## GeSiN2O [Cm]
PBE+D3(BJ) results
theoretical largest spacing between adjacent energy levels near the Fermi level: 3.665 eV
theoretical HOMO-LUMO gap: 3.665 eV

## diamond (C)
HSE06@PBE results
theoretical largest spacing between adjacent energy levels near the Fermi level: 5.269 eV
theoretical HOMO-LUMO gap: 5.269 eV
measured: band gap = 5.4 eV (diamond, 298 K)

## ordered Hf0.5Zr0.5O2 [Pban], In dopant on a Hf site, site fraction 1/4
DFT-LDA results
theoretical largest spacing between adjacent energy levels near the Fermi level: 3.827 eV
theoretical HOMO-LUMO gap: 0.000 eV

## ordered Bi2S1.5Te1.5, P dopant on a S site (3-fold site) in a sheet, site fraction 1/6
GGA-PBE results
remark: doubtful: the moment doesn't fit the electron count, so bands are partly filled on this k-mesh
theoretical largest spacing between adjacent energy levels near the Fermi level: 0.740 eV
theoretical HOMO-LUMO gap: 0.000 eV